Task: estimate the transition-state theory on r²SCAN+rVV10 result for the reaction O-H* + Ru(tmm)(CO)3 → O-Ru(CO)3(tmm·H)* (Ru(tmm)(CO)3 = tricarbonyl(trimethylenemethane)ruthenium) at a full inhibitor layer of butanal (bound by butanal + H* → C4H9O*; 3.0 per nm²) on hydroxylated m-ZrO2(-111) with 4.5 × 10¹⁴ bridging OH/cm² (lateral cell area 1.33 nm², under 10 Pa of gas) (remark: not checked against measurements; from a constrained structure, not a true saddle; the product can fall back, so it assumes a further step that takes 1 s; the true top may be higher; with estimated vibrations).
Answer: log10 of the net rate per site in s⁻¹, ignoring competing reactions (150 °C) -23.4, log10 of the net rate per site in s⁻¹, ignoring competing reactions (250 °C) -21.5 and log10 of the net rate per site in s⁻¹, ignoring competing reactions (350 °C) -20.2

Task: estimate the harmonic transition-state theory on r²SCAN+rVV10//rev-vdW-DF2 result for the reaction chain-C6* → 2 CCC* on Rh(211) (chain-C6: a chain of bare carbon atoms) (remark: the same calculation in rev-vdW-DF2 missed its lab check on barriers; the slab's lower magnetic state isn't used).
Answer: log10 of the forward rate constant in s⁻¹ (200 °C) -0.7, log10 of the forward rate constant in s⁻¹ (300 °C) 1.8, log10 of the forward rate constant in s⁻¹ (400 °C) 3.6 and log10 of the backward rate constant in s⁻¹ (300 °C, per site at unit coverages) -0.1

Q: What does RPBE give for S substituting for Al at the Σ3 (111)[1-10] symmetric tilt grain boundary in CsCl-type IrAl (one solute atom per 0.62 nm²) (remark: not checked against measurements)?
A: The segregation energy from a substitutional site in bulk IrAl (negative if bound) (most stable site) is -1.75 eV.

Q: What does rev-vdW-DF2//r²SCAN+rVV10 give for the reaction Hf(NMe2)4 → C8H23HfN4* + H* (by C-H scission; Hf(NMe2)4 = tetrakis(dimethylamido)hafnium) at a full inhibitor layer of butanoic acid (bound by nPrCOOH → C4H7O2* + ½ H2; 6.3 per nm²) on Ru (0001), bare (A = 1.57 nm² per cell) (remark: not checked against measurements; from a constrained structure, not a true saddle; the inhibitors move aside, over an unknown barrier)?
A: The transition-state energy (relative to the separated reactants) is 7.16 eV, the activation barrier (from the adsorbed state) is 7.64 eV and the shift of the transition-state energy by the inhibitor (inhibited less uninhibited surface, each at its best site) is 10.00 eV.

Q: What does rev-vdW-DF2 give for CH3C(C)CH2 adsorbate on Al3Ti(110), Al-terminated?
A: The net Bader charge on the adsorbate is -2.14 e, the work function change on adsorption (one adsorbate per 1.4 nm²) is -0.27 eV and the highest harmonic wavenumber of the adsorbate is 3019 cm-1.

Task: estimate the r²SCAN+rVV10 result for a polar o-phase (Pca21) HfO2 (111) film with 8 layers of metal ions and vacuum on both sides (polar c axis, optimized in-plane lattice constants, as-cut surface areas used, unpassivated) (remark: not checked against measurements).
Answer: mean bond length in cation layer 1 (counted from the polarization's positive face) 2.105 Å, mean bond length in cation layer 2 (counted from the polarization's positive face) 2.118 Å, mean bond length in cation layer 3 (counted from the polarization's positive face) 2.120 Å, mean bond length in cation layer 4 (counted from the polarization's positive face) 2.119 Å, mean bond length in cation layer 5 (counted from the polarization's positive face) 2.119 Å and mean bond length in cation layer 6 (counted from the polarization's positive face) 2.118 Å

Task: estimate the hybrid DFT (HSE06) result for an O vacancy with added 2 F near the interface of amorphous SiO2 on amorphous InGaZnO4 (model 2) (within non-crystalline SiO2, 5.7 Å from interface no. 2) (remark: one site in one model; not checked against measurements).
Answer: binding energy (positive if bound) relative to 2 free F atoms (charge 0 before and after) 11.67 eV, binding energy (positive if bound) relative to 2 free F atoms (Fermi level at the VBM of amorphous InGaZnO4) 6.53 eV, binding energy (positive if bound) relative to 2 free F atoms (Fermi level at mid-gap of amorphous InGaZnO4) 9.15 eV and binding energy (positive if bound) relative to 2 free F atoms (Fermi level at the CBM of amorphous InGaZnO4) 11.67 eV

Q: What does r²SCAN on r²SCAN+rVV10 geometries give for a polar o-phase (Pca21) Hf0.5Zr0.5O2 (101) film with 8 layers of metal ions and vacuum on both sides ([001] polar axis, layer-by-layer Hf/Zr ordering, biaxial strain ε = +1.5%, adsorbate-free) (remark: not checked against measurements)?
A: The energy of the equally strained crystal that it was cut from relative to the bulk monoclinic (P21/c) phase without strain is 66.1 meV per cation.

Q: What does ωB97M-V//PBE0-D3(BJ) give for gaseous [MoCl5]2 (remark: a ground state's spin is unsure)?
A: The energy of the broken-symmetry singlet relative to the triplet is 0.5 kJ/mol.

Task: estimate the DFT (r2SCAN) result for wurtzite AlN with Mg on 8.33% of the cation sites and Si on 8.33% of the cation sites ((0001) film at +3% biaxial strain, one quasi-random Al40Mg4Si4N48 cell) (remark: not checked against measurements).
Answer: lattice constant a 3.206 Å and lattice constant c 4.896 Å

Task: estimate the ωB97M-V/SMD//B3LYP-D4 result for Si–Cl bond cleavage in SiH3-Cl by HF2⁻ in aqueous solution (1 M etchant, 3 more waters treated explicitly, associative channel) (remark: this method missed its lab check; rough, as its top isn't a saddle).
Answer: gas-phase electronic part of the Gibbs energy barrier at 25 °C -48.1 kJ/mol, continuum solvation part of the Gibbs energy barrier at 25 °C 30.6 kJ/mol, zero-point part of the Gibbs energy barrier at 25 °C 2.2 kJ/mol, thermal enthalpy part of the Gibbs energy barrier at 25 °C 3.4 kJ/mol and entropic (-TΔS) part of the Gibbs energy barrier at 25 °C 36.5 kJ/mol

Q: What does ωB97M-V//ωB97X-D3(BJ) give for the gas-phase dissociation AlMe2Br⁺ → AlMe2⁺ + Br (remark: not checked against measurements)?
A: The dissociation energy at 0 K is 1.14 eV.

Q: What does rev-vdW-DF2 give for BH2OCH(CH2N(CH3)2)(CH3) adsorbed on Cu(111)?
A: The shortest bond from adsorbate B to surface Cu is 2.20 Å, the shortest bond from adsorbate H to surface Cu is 1.74 Å, the longest B-H bond length within the adsorbate is 1.28 Å, the B-O bond length within the adsorbate is 1.40 Å, the O-C bond length within the adsorbate is 1.43 Å and the C-C bond length within the adsorbate is 1.52 Å.

Q: What does hybrid DFT (HSE06) give for a Si dangling bond (backed by three Si, a model of the Pb1 centre) near the interface of Si4O5N2/Si(001) (at a depth of 1.1 Å in the Si from interface 2) (remark: one site in one model; this method failed its lab check)?
A: The vertical level above valence band of Si (charge +1 to 0) is 0.47 eV, the relaxation energy after the vertical transition (charge +1 to 0) is 0.35 eV, the vertical level above valence band of Si (charge 0 to +1) is -0.23 eV, the relaxation energy after the vertical transition (charge 0 to +1) is 0.36 eV and the mass-weighted displacement ΔQ between the charge states (+1/0) is 2.8 amu^½ Å.

Task: estimate the ωB97M-V//ωB97X-D3(BJ) result for the gas-phase dissociative ionization e⁻ + InMe3(PH3) → InMe3⁺ + PH3 + 2 e⁻ (remark: not checked against measurements).
Answer: thermochemical threshold energy at 0 K 8.34 eV

Q: What does CCSD(T) with measured sublimation enthalpies give for MoF5 + 5/3 (CH3)3CNH2 → Mo + 5/3 CH3C(CH2)CH3 + 5/6 N2 + 5 HF (Mo solid, all other species in the gas phase)?
A: The reaction enthalpy at 298 K is 0.75 eV.

Task: estimate the HSE06-D3(BJ)//r²SCAN+rVV10 result for the etch step (*O)2SiF(OH) + HF(g) + NH3(g) → (*O)2SiF2 + H2O(g) + NH3(g) (HF replacing OH, with NH3 as the proton's relay) on (0001) face of alpha-quartz SiO2 bearing 9.7 geminal silanols per square nanometer (simulation cell of 1.44 nm²) (remark: r2SCAN+rVV10 missed its lab check on barriers; a higher saddle may lie on the way; a lower adsorbed state, with the proton already passed, may exist; a proton is already shared or passed in the adsorbed state; the saddle covers only a later part of the step; the saddle may be that of another motion).
Answer: activation barrier (from the adsorbed state) 0.65 eV and overall barrier (largest rise from any state to a later one, desorption included) 1.34 eV

Q: What does CCSD(T)//PBE0-D3(BJ) give for the gas-phase reaction IrCp(C2H4)2 + NH3 → Ir(NH2)(C2H4)2 + CpH (remark: not checked against measurements)?
A: The reaction enthalpy at 298 K is 221.4 kJ/mol.

Q: What does HSE06 ΔSCF on r²SCAN geometries give for a Ga atom (with a share of the trapped electrons; neighbours O at 1.88, 1.88 and 1.97 Å; nearest metal Zn at 2.51 Å; 1.41 Å from the defect) at an O vacancy (charge 0; the missing O was bonded to 2 Ga and 1 Zn; nearest metals Ga at 1.4 Å, Zn at 1.4 Å, Ga at 2.1 Å, Zn at 3.5 Å and Zn at 3.6 Å) in amorphous InGaZnO4 (cooled at 3 K/ps) (remark: not checked against measurements; a learned potential made the glass)?
A: The core-level Ga 2p binding-energy shift (relative to its element's mean in the defect-free film) is -0.98 eV.

Task: estimate the transition-state theory on rev-vdW-DF2//r²SCAN+rVV10 result for the reaction C5H7O2* + NH3 → Hacac + NH2* at a full inhibitor layer of acetylacetone (enol) (bound by Hacac → C5H7O2* + ½ H2; 2.7 per nm²) on bare W(110) (1.48 nm² cell, gas at 10 Pa) (remark: r2SCAN+rVV10 missed its lab check on layers' densities and losses).
Answer: Arrhenius activation energy of the reaction from the adsorbed state (250 °C) 0.75 eV, log10 of the rate constant of the reaction from the adsorbed state in s⁻¹ (250 °C) 5.6, log10 of the reverse rate constant in s⁻¹ (250 °C) 10.7, Arrhenius activation energy of desorption of the gaseous product (250 °C) 1.41 eV, log10 of the rate constant of desorption of the gaseous product in s⁻¹ (250 °C) 6.6 and log10 of the reaction probability per collision (250 °C) -13.1

Task: estimate the DFT (r2SCAN) result for zinc-blende SiC (3C, F-43m) with 3.7% Ga substitution on the C sublattice (1.8×10²¹ dopants/cm³) (periodic dopants in the neutral charge state, lattice vectors of the r2SCAN-relaxed undoped host, spin-orbit effects omitted) (remark: not checked against measurements; the valence band edge is ill-defined).
Answer: shift on doping of the lowest level into which the valence band edge splits (majority spin) -0.252 eV, spectral weight of the lowest level into which the valence band edge splits (majority spin) 74 %, shift on doping of the second-lowest level into which the valence band edge splits (majority spin) 1.435 eV and spectral weight of the second-lowest level into which the valence band edge splits (majority spin) 21 %

Q: What does harmonic transition-state theory on optB88-vdW//rev-vdW-DF2 give for MoCl4(ad) → MoCl3(ad) + Cl(ad) on β-Mo2N(001) (Mo/N-terminated) (remark: the same calculation in rev-vdW-DF2 missed its lab check on barriers; it probably has a faster way to split)?
A: The log10 of the forward rate constant in s⁻¹ (200 °C) is 5.7, the log10 of the forward rate constant in s⁻¹ (300 °C) is 6.9, the log10 of the forward rate constant in s⁻¹ (400 °C) is 7.8, the log10 of the backward rate constant in s⁻¹ (300 °C, per site at unit coverages) is 8.8 and the log10 of the reaction probability per collision from the gas (300 °C) is 0.0.

Task: estimate the a collision-limit estimate on ωB97M(2)//PBE0-D3(BJ) result for the gas-phase reaction YCl2(NCO) → YCl2 + NCO (remark: not checked against measurements).
Answer: log10 of an upper bound on the high-pressure rate constant in s⁻¹ (200 °C) -38.3, log10 of an upper bound on the high-pressure rate constant in s⁻¹ (300 °C) -28.4 and log10 of an upper bound on the high-pressure rate constant in s⁻¹ (400 °C) -21.5

Task: estimate the HSE06 on r²SCAN geometries result for an O atom (bonded to 1 In and 3 Zn at 1.93 to 2.17 Å) in amorphous In-Zn-O with In:Zn = 1:3 (pristine structure from quench run 2) (remark: such values missed their lab check; a learned potential made the glass; the sign means little, as η is near 1).
Answer: quadrupole coupling C_Q of ¹⁷O -3.46 MHz

Task: estimate the ωB97M-V//ωB97X-D3(BJ) result for the gas-phase ion-pair formation e⁻ + GeMe3(OiPr) → GeMe2(OiPr)⁺ + CH3⁻ + e⁻ (remark: not checked against measurements).
Answer: thermochemical threshold energy at 0 K 9.51 eV

Q: What does HSE06 ΔSCF on r²SCAN geometries give for an O atom (neighbours Ga at 1.91 Å (which has 5 O), Ga at 1.93 Å (4 O), In at 2.21 Å (6 O), In at 2.35 Å (5 O); 2.06 Å from the defect) at an O vacancy (charge +2; the missing O was bonded to 1 In and 2 Ga; nearest metals In at 1.9 Å, Ga at 2.0 Å, Ga at 2.1 Å, In at 3.3 Å and In at 3.4 Å) in amorphous In-Ga-O with In:Ga = 1:2 (remark: not checked against measurements; a learned potential made the glass; includes a lasting rearrangement of the glass; without the cell's charged background, about 0.2 eV higher per unit of positive charge)?
A: The core-level O 1s binding-energy shift (relative to its element's mean in the defect-free film) is 0.87 eV.

Q: What does optB88-vdW//rev-vdW-DF2 give for chlorine transfer from adsorbed MoOCl4 to the Si-terminated (10-11) surface of hexagonal MoSi2 to form adsorbed MoOCl3 (remark: the same calculation in rev-vdW-DF2 missed its lab check; it probably has a faster way to split)?
A: The activation barrier from the adsorbed reactant is 0.14 eV and the energy of the transition state relative to the gas-phase reactant is -3.12 eV.

Q: What does CCSD(T)//PBE0-D3(BJ) give for the gas-phase reaction ZnH(NEtMe) → ZnH2 + MeN=CHMe (remark: not checked against measurements)?
A: The reaction enthalpy at 298 K is 103.4 kJ/mol.

Task: estimate the DFT (r2SCAN) result for a Zn atom (bonded to 3 O; to 4 O without the defect; 1.92 Å from the defect) at an O vacancy (charge 0; the missing O was bonded to 1 In, 1 Ga and 2 Zn; nearest metals Ga at 1.7 Å, Zn at 1.9 Å, Zn at 2.0 Å, In at 2.9 Å and Ga at 3.2 Å) in a-InGaZnO (In:Ga:Zn = 4:2:3) (remark: such values missed their lab check; a learned potential made the glass).
Answer: quadrupole coupling C_Q of ⁶⁷Zn 27.4 MHz and field-gradient asymmetry η 0.48

Q: What does detailed balance with unit sticking on optB88-vdW//rev-vdW-DF2 give for the cyclic adsorbate cyclo[CH(CH3)CH2CH2CH2CH2] on an Ir(211) slab (remark: the same calculation in rev-vdW-DF2 missed its lab check on binding energies)?
A: The log10 of the desorption rate constant in s⁻¹ (200 °C) is 6.4, the log10 of the desorption rate constant in s⁻¹ (300 °C) is 8.2 and the log10 of the desorption rate constant in s⁻¹ (400 °C) is 9.4.

Q: What does r²SCAN + defect scattering theory give for Ti-site Ta in titanium silicide (TiSi2) [#70] (cell axes in order of increasing length a, b, c) (remark: not checked against measurements)?
A: The residual resistivity in the dilute limit (averaged over directions) is 1.34 μΩ cm per at.%, the residual resistivity in the dilute limit (along a) is 1.30 μΩ cm per at.%, the residual resistivity in the dilute limit (along b) is 1.25 μΩ cm per at.% and the residual resistivity in the dilute limit (along c) is 1.46 μΩ cm per at.%.

Q: What does PBEsol on rescaled r²SCAN geometries give for the bound N–vacancy pair, with the vacancy on the Ti site, in titanium silicide (TiSi) [#62] (N adjacent to 2 Si and 3 Ti) (remark: not checked against measurements)?
A: The binding energy of interstitial N to the vacancy (positive if they attract, without zero-point energy) is 0.62 eV and the binding energy of interstitial N to the vacancy (positive if they attract, with zero-point energy from r2SCAN) is 0.62 eV.